First-principles data

Calculations on Zr$_2$Sc$_2$Mg$_2$N$_3$ in P$\bar{3}$m1, #164 with r²SCAN (remark: the magnetic order is undecided) yield a net magnetic moment of 0.1 μB per atom.
With r²SCAN, we obtain for Al$_2$MgO$_4$ in Cmcm, #63 a net magnetic moment of 0.0 μB per atom.